Calculations on zinc metastannate (R3m, No. 160) with rev-vdW-DF2 yield a volume per atom of 12 Å³ per atom.